LDA predicts that the (001) face of α-cristobalite BeF2 (8.3 Å thick film) has a CBM depth below vacuum of 2.96 eV.
PBEsol predicts that the (110) face of Li2Ta3N5 (lithium tantalum nitride) (space group C2/m) (7.7 Å thick film) has a CBM depth below vacuum of 3.17 eV.
PBEsol gives the (110) surface of MgZn2Te3 (space group C2221) (5.9 Å film) a CBM depth below vacuum of 3.54 eV.
PBEsol predicts that the (010) surface of GaAlBAs3 (space group Cm) (5.6 Å film) has a CBM depth below vacuum of 5.04 eV.
optB88-vdW gives the (11-20) surface of KScSe2 (space group R3m) (17.7 Å film) a CBM depth below vacuum of 3.05 eV.
BEEF-vdW gives the (11-20) surface of Ca2NH (space group R-3m) (3.5 Å film) a CBM depth below vacuum of 1.91 eV.
HSE06 gives the (110) surface of Cu2HgSiS2Se2 (space group Fmm2) (5.6 Å film) a CBM depth below vacuum of 4.53 eV.
HISS gives the (11-20) face of Sr2CN2F2 (space group P-3m1) (10.0 Å thick film) a CBM depth below vacuum of 0.84 eV.
TASK gives the (010) face of Pb2HgO2Cl2 (space group C2/m) (9.7 Å thick film) a CBM depth below vacuum of 2.15 eV.
r2SCAN predicts that a (001) film of CaTiF6 (about 8 Å thick, with H for the outermost F) has a CBM depth below vacuum of 4.20 eV.
r2SCAN gives a nanosheet of HfTiSnS6 (hafnium titanium tin sulfide) (space group Cm) (3 monolayers) (remark: doubtful) a CBM depth below vacuum of 5.84 eV.
PBEsol predicts that the (11-20) face of NaIBr2 (space group P6_3/mmc) (4.6 Å thick film) has a CBM depth below vacuum of 4.48 eV.
SCAN+rVV10 gives a sheet of HgPtCl6 (space group C2/m) (1 layer) a CBM depth below vacuum of 5.42 eV.
HISS gives the (001) face of GaAlP2 (gallium aluminum phosphide) (space group P2_1/m) (12.9 Å thick film) a CBM depth below vacuum of 3.60 eV.
r2SCAN+D3(BJ)-ATM predicts that the (100) surface of ThNCl (space group P4/nmm) (12.1 Å film) has a CBM depth below vacuum of 1.75 eV.
HSEsol+SOC gives the (11-20) face of CdHg2Zn2S5 (cadmium mercury zinc sulfide) (space group R3m) (4.0 Å thick film) a CBM depth below vacuum of 3.63 eV.
r2SCAN predicts that the (11-20) face of FrLuS2 (francium lutetium sulfide) (space group P6_3/mmc) (9.9 Å thick film) has a CBM depth below vacuum of 1.53 eV.
r2SCAN predicts that the (11-20) surface of CsHgBiF6 (space group P312) (9.4 Å film) has a CBM depth below vacuum of 3.33 eV.
PBEsol gives the (110) face of LaY4As5 (lanthanum yttrium arsenide) (space group C2/m) (7.8 Å thick film) a CBM depth below vacuum of 3.67 eV.
r2SCAN+D4 gives the (010) surface of SrCaO4 (space group C2/m) (9.5 Å film) a CBM depth below vacuum of 1.16 eV.
BEEF-vdW gives the (010) face of CdZnS2 (cadmium zinc sulfide) (space group Pmc2_1) (6.9 Å thick film) a CBM depth below vacuum of 4.13 eV.
LDA predicts that a sheet of WMoS4 (space group Cm) (1 layer) has a CBM depth below vacuum of 4.38 eV.
HISS predicts that the (100) surface of MgAc2O4 (space group I4/mmm) (7.9 Å film) has a CBM depth below vacuum of 1.20 eV.
HSE06 gives the (010) face of Al5As2Sb3 (space group Cm) (6.3 Å thick film) a CBM depth below vacuum of 4.83 eV.